Computed values

compound; system; method; remark; infrared intensity (per cell, field normal to the surface) [km/mol]
Q³ α-cristobalite SiO2(101) surface (4.9 SiOH nm⁻²); band of the torsion of OH bonded to Si (one mode per cell) at the reacting site before the step O-HfBr3* + NH3 → O-HfBr2(NH2)* + HBr (earlier: HfBr4 binds at O-H and loses Br as HBr), simulation cell of 1.6 nm²; r2SCAN+rVV10; not checked against measurements; 0.7